Calculated properties

* 3C-SiC (F-43m), point defect Ptᵢ, [defect] = 1×10²⁰ cm⁻³, q = +2, ignoring scattering from mobile carriers: PBEsol (partly with r2SCAN force constants) + T-matrix and Boltzmann transport (remark: the same calculation in r2SCAN missed its lab check on dopants that give free carriers; the defect's scattering is probably a little low; may not be converged in the phonon mesh; from a small supercell, whose images affect the defect strongly) lattice thermal conductivity at 300 K (free paths limited by boundaries to 20 nm) 26.1 W/(m K), lattice thermal conductivity at 300 K (free paths limited by boundaries to 100 nm) 50.4 W/(m K), lattice thermal conductivity at 300 K (free paths limited by boundaries to 1000 nm) 71.4 W/(m K)
* ZnInGaO₄ (R3m), point defect La_In, ordered structure, neutral charge state, defect concentration 1×10²⁰ cm⁻³: HSE06 (partly with r2SCAN force constants) + T-matrix and Boltzmann transport (remark: the same calculation in r2SCAN missed its lab check; the real, disordered material conducts heat much less well) lattice thermal conductivity at 300 K (along c) 16.0 W/(m K)